{"compound": "a-Al2O3 (7.2 OH/nm²)", "system": "reaction O-H* + MoO2Cl2 → O-MoO2Cl* + HCl at a full inhibitor layer of HCOOH (bound by HCOOH + OH* → CHO2* + H2O; 4.5 per nm²), 1.11 nm² slab cell, gas phase at 10 Pa", "method": "transition-state theory on HSE06-D3(BJ)//r²SCAN+rVV10", "remark": "not checked against measurements; an unconfirmed saddle; one patch of a glass that a learned potential made; the slab has a lower form; with estimated vibrations", "activation energy for reaction out of the adsorbed state from the Arrhenius equation at 400 °C [eV]": 1.71, "log10 of the rate constant from the adsorbed state in s⁻¹ at 400 °C": 0.4, "log10 kr (reverse reaction, kr in s⁻¹) at 400 °C": 10.9, "log10 of the reactive sticking probability at 400 °C": -9.4}
{"compound": "SiH2CH3* on Co/Si-terminated CoSi2(110)", "method": "rev-vdW-DF2", "shortest bond between an Si atom of the adsorbate and an Si atom of the surface [Å]": 2.35, "minimum bond length from adsorbed-species silicon to surface cobalt [Å]": 2.36, "minimum bond length from adsorbed-species hydrogen to surface cobalt [Å]": 1.61, "d(C–H) in the adsorbate [Å]": 1.10, "d(C–Si) in the adsorbate [Å]": 1.88, "maximum Si–H bond distance in the adsorbate [Å]": 1.68}
{"compound": "Σ51 (772)[1-10] symmetric tilt grain boundary in bcc Nb", "method": "RPBE", "remark": "not checked against measurements; may depend on the cell's size", "ideal work of separation [J/m^2]": 3.20}
{"compound": "clean (2 × 1) Si(001) surface", "system": "band of the antisymmetric Si-Cl stretch of Cl bonded to Si (2 modes per cell) at the reacting site after the step SiHCl3(g) → SiCl3* + H* (at the two atoms of one dimer (bare Si and bare Si)), 2.4 nm² per periodic cell", "method": "r²SCAN+rVV10", "remark": "the product may have lower forms", "min. harmonic freq. in the band [cm⁻¹]": 552, "harmonic frequency ω of the band's highest-frequency mode [cm⁻¹]": 580, "harmonic wavenumber for polarization perpendicular to the surface [cm⁻¹]": 580, "infrared absorption wavenumber (harmonic approx., in-plane field) [cm⁻¹]": 560}
{"compound": "gaseous BiMe2", "system": "name: dimethylbismuth", "method": "ωB97X-D3(BJ)", "ZPVE [eV]": 1.948}
{"compound": "reaction Pt(MeCp)(CH3)2* → Pt(CH3)2* + (MeCp)* on Si-terminated PtSi(011) (axes b < a < c)", "method": "harmonic transition-state theory on RPBE//rev-vdW-DF2", "remark": "a pose with a barely broken bond is lower; the barrier may be far too high, as the path may not begin at the reactant's lowest pose", "base-10 logarithm of the per-site reverse rate constant in s⁻¹ at 300 °C and unit coverages": -1.4}
{"compound": "Cl on Se's site in free-standing monolayer SnSe (puckered)", "method": "DFT-HSE06", "remark": "depends on the cell's size; not checked against measurements", "E_f(q = 0), Cl2 gas and solid Se references [eV]": 0.43}
{"compound": "pyridine adsorbed on bare hexagonal La2O3(0001)", "system": "associative (non-dissociative) adsorption at 0.83 nm⁻²", "method": "RPBE-D3//r²SCAN+rVV10", "adsorbate binding energy Eb (more negative = stronger binding) [eV]": -0.59}
{"compound": "polar Pca2₁ Hf0.25Zr0.75O2 containing Y on 12.5% of cation sites together with compensating O-site vacancies on 3.12% of O sites", "system": "unstressed, one Zr21Hf7Y4O62 special quasi-random structure, single-domain, long axis labelled 1, positive 3 along the polarization relative to the fluorite parent phase", "method": "DFT-PBEsol", "remark": "not checked against measurements; a more distorted form of the stress-free polar phase is lower", "elastic stiffness constant C11 [GPa]": 330, "elastic stiffness constant C22 [GPa]": 367, "elastic stiffness constant C33 [GPa]": 355, "elastic stiffness constant C23 [GPa]": 130, "elastic stiffness constant C13 [GPa]": 113, "elastic stiffness constant C12 [GPa]": 142}
{"compound": "free-standing (111) slab of polar orthorhombic (Pca21) ZrO2 with 5 cation layers", "system": "c-axis polarization, per 46 Å² cell: 1 extra F⁻ on the positive side, 1 F in place of O on the negative side", "method": "r²SCAN+rVV10", "remark": "not checked against measurements", "relative polar displacement (film center/bulk, along P_bulk) [%]": 102, "magnitude of the cation off-centring relative to the anions, parallel to the surface, at the centre of the film [Å]": 0.234, "surface-normal component of the polar displacement at mid-thickness (cations vs. anions, toward the positive face) [Å]": 0.181}
{"compound": "phosphosilicate glass (PSG) with P:Si = 1:8 (Si32P4O74 model)", "system": "reaction P-O + HCl → P-Cl + H-O of one molecule with one P-O bond, one typical site, d(P–O) = 1.56 Å, ∠P–O–Si = 144°, attacked P coordination 4 O, leaving O coordination 1 P + 1 Si", "method": "r²SCAN on r²SCAN+rVV10 geometries", "remark": "not checked against measurements; the glass is a bond-switching model", "energy of the molecular precursor state relative to the gas-phase molecule plus the empty glass [eV]": -0.22}
{"compound": "gas-phase dissociation Ti(SiMe3)Cl3 → TiCl3 + SiMe3", "method": "B2GP-PLYP-D3(BJ)//ωB97X-D3(BJ)", "remark": "not checked against measurements", "bond cleavage energy at 0 K [eV]": 2.09}
{"compound": "cubic RhAl", "space_group": "Pm-3m, cubic", "system": "Sc substituting for Rh at the (110) antiphase boundary, R = 1/2[1-11], after in-plane sliding away from the ideal structure", "method": "PBEsol on r²SCAN geometries", "remark": "not checked against measurements", "E_seg at the site nearest the fault plane, negative for binding [eV]": -1.069}
{"compound": "gas-phase dissociation SnMe3(SiCl3) → SnMe3 + SiCl3", "method": "PBE0-D3(BJ)//ωB97X-D3(BJ)", "remark": "not checked against measurements", "bond cleavage energy at 0 K [eV]": 2.96}
{"compound": "gaseous SnF4(AsH3)⁺", "system": "doublet, in loosely held pieces, cation of: (arsine)tetrafluorotin", "method": "ωB97X-D3(BJ)", "ZPVE [eV]": 0.867}
{"compound": "4H-SiC", "system": "H at an interstitial site paired with O at an interstitial site, 4H polytype, charge +1, on the C site with 4 Si at 1.88 to 1.90 Å, atom: C with 1 H at 1.09 Å, 1 O at 1.42 Å and 2 Si at 1.83 to 1.84 Å, 1.1 Å from the defect", "method": "r²SCAN ΔSCF", "remark": "such values missed their lab check", "initial-state contribution to the C 1s core-level shift relative to the same site in the perfect crystal [eV]": 1.94, "final-state contribution to the C 1s core-level shift relative to the same site in the perfect crystal [eV]": 0.47}